At the r2SCAN+rVV10 level, polar orthorhombic (Pca21) Hf0.5Zr0.5O2 with La on 6.25% of the cation sites and compensating vacancies on 1.56% of the O sites ((001) film at +1% biaxial strain, one quasi-random Hf15Zr15La2O63 cell, lowest unconstrained path found for polarization reversal in 32 formula units) shows a volume per cation site (at the transition state) of 34.87 Å³ and a calculated band gap (at the transition state) of 3.96 eV.